r²SCAN+rVV10 gives palladium phosphide sulfide [Pbcn] (temp. 600 K) a median speed of heat-carrying phonons along the lowest-κ direction of 1.4 km/s and a κ-weighted median phonon lifetime for transport along the least conductive direction of 47 ps.